First-principles data

Formula; Symmetry; System; Functional; Result
orthorhombic RbNa2AgO2; No. 58; with the lattice vectors of RbNa2AuO2; mBJ; theoretical E_g (direct) 3.450 eV
rhombohedral perovskite KNbO3; -; +1.5% shear deformation between [11-20] and [1-100]; HSE06 hybrid DFT; "theoretical E_g (direct) 4.812 eV; strain energy E_s 0.684 meV/atom; shear stress 1.126 GPa"
trigonal CdHg3Zn2Se6; No. 156; with the lattice vectors of CdHg3Zn2S6; r2SCANh; theoretical E_g (direct) 0.915 eV
tetragonal Ti2SiGeO8; No. 119; -; HSE06 hybrid DFT; theoretical E_g (direct) 4.393 eV
tetragonal Li2BaAsP; No. 107; -; M11; theoretical E_g (direct) 5.193 eV
trigonal Ba3SrTa2O9; No. 164; -2% (0001) biaxial strain; rVV10; theoretical E_g (direct) 3.584 eV
tetragonal SiGe; No. 115; +1% strain applied along the [100] axis; DFT-LDA; theoretical E_g (direct) 0.304 eV
rhombohedral BaPbF6; No. 166; -; B3LYP; theoretical E_g (direct) 5.492 eV
YScN2; Cmmm; -; r2SCAN meta-GGA; theoretical E_g (direct) 0.613 eV
RbLiTe; P-6m2; -; DFT (PBEsol); theoretical E_g (direct) 2.052 eV
KAgZn3O4; Cm; +0.8% biaxial strain in the (010) plane; DD-r2SCANH; theoretical E_g (direct) 2.414 eV
Ba2GaTaO6; Fm-3m; -; AK13; theoretical E_g (direct) 4.518 eV
MgMoN2; P63/mmc; -4.5% biaxial strain in the (10-10) plane; rSCAN; theoretical E_g (direct) 1.383 eV
cubic Lu2Zr2S7; No. 227; -; TASK; theoretical E_g (direct) 1.457 eV
tetragonal Ca4AsSeSCl; No. 119; +0.5% strain applied along the [100] axis; HSE06 hybrid DFT; theoretical E_g (direct) 2.274 eV
InAl3P4; Amm2; at 1.5 GPa; HSE06 hybrid DFT; theoretical E_g (direct) 2.151 eV
orthorhombic TiGeO4; No. 65; with the lattice vectors of HfGeO4; HSE06 hybrid DFT; theoretical E_g (direct) 2.563 eV
orthorhombic SrO2; No. 71; +1% strain applied along the [100] axis; DD-r2SCANH; theoretical E_g (direct) 6.168 eV
hexagonal KScO2; No. 194; -; HSE06 hybrid DFT; theoretical E_g (direct) 6.028 eV
YHBrI; P63mc; -; r2SCAN+D3(BJ); theoretical E_g (direct) 3.714 eV
monoclinic AsSeCl; No. 11; -; rVV10; theoretical E_g (direct) 1.101 eV
rhombohedral RbBiS2; No. 160; -; GW (G₀W₀@HSE06); theoretical E_g (direct) 2.738 eV
post-perovskite CaSnO3; -; -; DFT (PBEsol); theoretical E_g (direct) 2.523 eV
YZn3N3; P63/mmc; -; HSE06 hybrid DFT; theoretical E_g (direct) 1.823 eV
trigonal Cd2ZnTe3; No. 156; +1% (0001) biaxial strain; rMGGAC; theoretical E_g (direct) 1.971 eV
monoclinic AlNbO4; -; -; HSE06 hybrid DFT; theoretical E_g (direct) 5.366 eV
orthorhombic LuScTe2BrCl; No. 25; -; DD-RSH-CAM; theoretical E_g (direct) 2.107 eV
orthorhombic Rb2K2Sr3CaBi4; No. 42; with the lattice vectors of Rb2K2Sr3CaSb4; DD-r2SCANH; theoretical E_g (direct) 1.956 eV
rhombohedral ZrS2; No. 166; -3% (0001) biaxial strain; r2SCAN0; theoretical E_g (direct) 3.441 eV
AlSiTe3; C2/m; +0.5% biaxial strain in the (001) plane; HSE06 hybrid DFT; theoretical E_g (direct) 1.804 eV
trigonal K2CuIrH6; No. 164; -; DFT (PBEsol); theoretical E_g (direct) 1.716 eV
tetragonal Al5As2Sb3; No. 119; -1% (001) biaxial strain; MS0; theoretical E_g (direct) 1.315 eV